NaBr2Cl (space group Pnma), (111) surface by r2SCAN+rVV10 => IP 6.36 eV
ZnNiO2 (space group P4/mmm), (110) surface by r2SCAN+U => IP 4.94 eV
K3CuSn4 (space group No. 59), (110) surface plane by r2SCAN meta-GGA => IP 2.58 eV
Mg2Zr7O16 (space group P-1), (1-10) surface by r2SCAN meta-GGA => IP 6.97 eV
CaB2O4-I, (001) surface plane by r2SCAN meta-GGA => IP 6.50 eV
Sb2O(SeO3)2 (space group No. 44), (100) surface plane by r2SCAN+rVV10 => IP 5.54 eV
Pr2Si2O7 (space group No. 14), (100) surface plane by r2SCAN meta-GGA (remark: 4f levels left out) => IP 5.33 eV
Bi6IrO12 (space group R-3), (11-20) surface by r2SCAN meta-GGA => IP 4.60 eV
Cs3VO4 (space group Pnma), (001) surface by r2SCAN meta-GGA => IP 3.19 eV
Ba2Si3O6(TeO3)2 (space group No. 198), (110) surface plane by r2SCAN meta-GGA => IP 5.71 eV
NaBi2TaO6 (space group Pa-3), (100) surface by r2SCAN meta-GGA => IP 6.39 eV
Cs2PbTe4 (space group Pnma), (100) surface by r2SCAN+rVV10 => IP 4.05 eV